Computed values

r2SCAN+rVV10 predicts that Ba₂LuInSe₅ [Cmc2₁] (600 K) has a cubic anharmonicity of the forces at classical thermal amplitudes as a percentage of the harmonic term of 30, a percentage contribution of four-phonon processes to the scattering of heat-carrying phonons of 12 and a percentage contribution of tunneling to thermal conductivity of 17.
r2SCAN+rVV10 predicts that TaSb3S8 [R-3m] (at 300 K) has a cubic anharmonicity of the forces at classical thermal amplitudes as a percentage of the harmonic term of 18, a percentage contribution of four-phonon processes to the scattering of heat-carrying phonons of 10 and a percentage contribution of tunneling to thermal conductivity of 8.
r2SCAN+U predicts that NiAu₂GaO₆ [C2/c] (600 K) has a cubic anharmonicity of the forces at classical thermal amplitudes as a percentage of the harmonic term of 18, a percentage contribution of four-phonon processes to the scattering of heat-carrying phonons of 7 and a percentage contribution of tunneling to thermal conductivity of 8.
r2SCAN gives NaP [P2₁2₁2₁] (300 K) a cubic anharmonicity of the forces at classical thermal amplitudes as a percentage of the harmonic term of 26, a percentage contribution of four-phonon processes to the scattering of heat-carrying phonons of 15 and a percentage contribution of tunneling to thermal conductivity of 27.
r2SCAN+U predicts that HoCrTeO₆ [P-31c] (300 K) has a cubic anharmonicity of the forces at classical thermal amplitudes as a percentage of the harmonic term of 13, a percentage contribution of four-phonon processes to the scattering of heat-carrying phonons of 4 and a percentage contribution of tunneling to thermal conductivity of 2.
r2SCAN+U gives Mn3SnO8 [P63mc] (at 600 K) a cubic anharmonicity of the forces at classical thermal amplitudes as a percentage of the harmonic term of 18, a percentage contribution of four-phonon processes to the scattering of heat-carrying phonons of 4 and a percentage contribution of tunneling to thermal conductivity of 4.
r2SCAN gives ordered CuAlSe₁.₅S₀.₅ [C2] (600 K) a cubic anharmonicity of the forces at classical thermal amplitudes as a percentage of the harmonic term of 29, a percentage contribution of four-phonon processes to the scattering of heat-carrying phonons of 23 and a percentage contribution of tunneling to thermal conductivity of 6.
r2SCAN predicts that Hf₂Ge [I4/mcm] (600 K) has a cubic anharmonicity of the forces at classical thermal amplitudes as a percentage of the harmonic term of 16, a percentage contribution of four-phonon processes to the scattering of heat-carrying phonons of 10 and a percentage contribution of tunneling to thermal conductivity of 1.
r2SCAN+U predicts that Sr₂MnAlO₅ [Ima2] (300 K) has a cubic anharmonicity of the forces at classical thermal amplitudes as a percentage of the harmonic term of 15, a percentage contribution of four-phonon processes to the scattering of heat-carrying phonons of 14 and a percentage contribution of tunneling to thermal conductivity of 17.
r2SCAN gives double perovskite LiLa₂SbO₆ (300 K) a cubic anharmonicity of the forces at classical thermal amplitudes as a percentage of the harmonic term of 15, a percentage contribution of four-phonon processes to the scattering of heat-carrying phonons of 7 and a percentage contribution of tunneling to thermal conductivity of 14.
r2SCAN+rVV10 predicts that Cs₂MnSnTe₄ [Fddd] (300 K) has a cubic anharmonicity of the forces at classical thermal amplitudes as a percentage of the harmonic term of 24, a percentage contribution of four-phonon processes to the scattering of heat-carrying phonons of 19 and a percentage contribution of tunneling to thermal conductivity of 19.
r2SCAN+U predicts that Cu₂AlCrO₄ [P-3m1] (600 K) has a cubic anharmonicity of the forces at classical thermal amplitudes as a percentage of the harmonic term of 20, a percentage contribution of four-phonon processes to the scattering of heat-carrying phonons of 16 and a percentage contribution of tunneling to thermal conductivity of 2.
r2SCAN+rVV10 gives InS [R-3m] (600 K) a cubic anharmonicity of the forces at classical thermal amplitudes as a percentage of the harmonic term of 26, a percentage contribution of four-phonon processes to the scattering of heat-carrying phonons of 22 and a percentage contribution of tunneling to thermal conductivity of 2.
r2SCAN predicts that InSbO₄ [P2₁/c] (300 K) has a cubic anharmonicity of the forces at classical thermal amplitudes as a percentage of the harmonic term of 13, a percentage contribution of four-phonon processes to the scattering of heat-carrying phonons of 4 and a percentage contribution of tunneling to thermal conductivity of 1.
r2SCAN predicts that Pt₂In₂O₇ [Fd-3m] (600 K) has a cubic anharmonicity of the forces at classical thermal amplitudes as a percentage of the harmonic term of 16, a percentage contribution of four-phonon processes to the scattering of heat-carrying phonons of 11 and a percentage contribution of tunneling to thermal conductivity of 7.
r2SCAN predicts that Rb₂LiPO₄ [Cmc2₁] (300 K) has a cubic anharmonicity of the forces at classical thermal amplitudes as a percentage of the harmonic term of 16, a percentage contribution of four-phonon processes to the scattering of heat-carrying phonons of 20 and a percentage contribution of tunneling to thermal conductivity of 19.
r2SCAN+U predicts that BaMnIrO₆ [P312] (300 K) has a cubic anharmonicity of the forces at classical thermal amplitudes as a percentage of the harmonic term of 15, a percentage contribution of four-phonon processes to the scattering of heat-carrying phonons of 8 and a percentage contribution of tunneling to thermal conductivity of 3.
r2SCAN predicts that YInTeO6 [P-31c] (at 600 K) has a cubic anharmonicity of the forces at classical thermal amplitudes as a percentage of the harmonic term of 19, a percentage contribution of four-phonon processes to the scattering of heat-carrying phonons of 6 and a percentage contribution of tunneling to thermal conductivity of 9.
r2SCAN predicts that BaPr₂In₂O₇ [P4₂/mnm] (300 K) has a cubic anharmonicity of the forces at classical thermal amplitudes as a percentage of the harmonic term of 16, a percentage contribution of four-phonon processes to the scattering of heat-carrying phonons of 6 and a percentage contribution of tunneling to thermal conductivity of 22.
r2SCAN gives Y₄C₇ [P2₁/c] (600 K) a cubic anharmonicity of the forces at classical thermal amplitudes as a percentage of the harmonic term of 22, a percentage contribution of four-phonon processes to the scattering of heat-carrying phonons of 12 and a percentage contribution of tunneling to thermal conductivity of 18.
r2SCAN gives ordered ZnTe₀.₂₅Se₀.₅S₀.₂₅ [I-42m] (600 K) a cubic anharmonicity of the forces at classical thermal amplitudes as a percentage of the harmonic term of 30, a percentage contribution of four-phonon processes to the scattering of heat-carrying phonons of 24 and a percentage contribution of tunneling to thermal conductivity of 3.
r2SCAN gives clinopyroxene ZnSiO₃ [C2/c] (300 K) a cubic anharmonicity of the forces at classical thermal amplitudes as a percentage of the harmonic term of 14, a percentage contribution of four-phonon processes to the scattering of heat-carrying phonons of 19 and a percentage contribution of tunneling to thermal conductivity of 18.
r2SCAN gives IrSe2F [C2/m] (at 300 K) a cubic anharmonicity of the forces at classical thermal amplitudes as a percentage of the harmonic term of 15, a percentage contribution of four-phonon processes to the scattering of heat-carrying phonons of 4 and a percentage contribution of tunneling to thermal conductivity of 0.00.
r2SCAN predicts that CaAl₄O₇ [C2/c] (300 K) has a cubic anharmonicity of the forces at classical thermal amplitudes as a percentage of the harmonic term of 14, a percentage contribution of four-phonon processes to the scattering of heat-carrying phonons of 7 and a percentage contribution of tunneling to thermal conductivity of 7.